At the GGA-PBEsol level, orthorhombic SnAl2O5 in Cmcm, no. 63 (+0.8% biaxial strain in the (001) plane) shows a total energy per atom referenced to zero strain of 1.218 meV/atom and an average in-plane normal stress (+ tensile, − compressive) of 2.327 GPa.
At the GGA-PBEsol level, tetragonal Zn3SSe2 in I-4m2, no. 119 (-3% uniaxial strain along [001], other dimensions held) shows a lowest optical-branch frequency at the BZ center (negative for an imaginary mode) of 62.60 cm-1.
At the PET-OMat-S (machine-learned potential) level, orthorhombic VSi in Cmmm, no. 65 shows an average volume per atom of 13 Å³ per atom.
At the GGA-PBEsol level, a sheet of GeSe (+2.25% uniaxial strain along a shortest lattice vector) shows an in-plane strain perpendicular to the loading direction of -1.620 %.
According to GGA-PBE, β-trilithium phosphate (+2.4% uniaxial strain along [001], other dimensions held) has an average nearest-neighbor distance of 1.714 Å, a d_min(Li–first shell) of 1.955 Å and a first-shell Li bond distance (max.) of 2.052 Å.
Experimentally, Pt (Fm-3m) has a C44 of 76.5 GPa (single crystal, 300 K), a Poisson's ratio of 0.39 (fcc, 293 K), a longitudinal speed of sound of 3.96 km/s (polycrystal, 293 K), a transverse speed of sound of 1730 m/s, or 1.73 km/s (293 K) and a Debye temperature of 225 K. At the GGA-PBE level, fcc platinum shows a single-crystal elastic constant C44 of 79.67 GPa, a Poisson's ratio (Hill) of 0.381, an isotropic aggregate V_P of 4.045 km s⁻¹, an isotropic aggregate V_S of 1.776 km s⁻¹ and a Debye temperature from elastic constants of 238.7 K.
According to GGA-PBE, triclinic Rh2MnCuF12 in P-1, no. 2 (remark: not the ground state) has an average volume per atom of 13 Å³ per atom.
According to r²SCAN, monoclinic Zn4CdMg3O8 in Pm, no. 6 has a directionally averaged hole effective mass (harmonic mean) of 0.917 m_0.
According to r2SCAN+rVV10, Co4N in Pm-3m (no spin) has a calculated VBM–CBM gap of 0.0 eV.
According to r²SCAN, cubic GaMo in P2_13, no. 198 has a formation energy per atom of 0.1 eV atom⁻¹.
According to GGA-PBEsol, Ga3AlN2As2 in Cmm2 (on the lattice of Ga3AlN2P2) has a density of states within about 0.2 eV of the Fermi energy of 0.137 states/eV per atom.
According to r²SCAN, SnSiO4 in P21 (+3.6% uniaxial strain along [100]) has an average volume per atom of 15 Å³ per atom.
According to GGA-PBEsol, LuMnHg2 in P4/mmm (+2% biaxial strain in the (100) plane, other dimensions held) has a calculated VBM–CBM gap of 0.0 eV.
According to GGA-PBEsol, trigonal CuAgCo in P3m1, no. 156 has a unit cell dimension a of 2.638 Å, a c-axis lattice parameter of 12.90 Å, a volumetric mass density of 9.840 g/cm3, an average nearest-neighbor distance of 2.530 Å, a d_min(Cu–first shell) of 2.476 Å and a first-shell Cu bond distance (max.) of 2.716 Å.
At the GGA-PBE level, SrPbZr2O6 in Pmm2 (+1.6% biaxial strain in the (010) plane) shows a total energy per atom referenced to zero strain of 4.644 meV/atom and an average in-plane normal stress (+ tensile, − compressive) of 3.129 GPa.
According to MACE-MPA-0 (machine-learned potential), orthorhombic V4CN3 in Pmmm, no. 47 has a formation energy per atom of -0.9 eV atom⁻¹.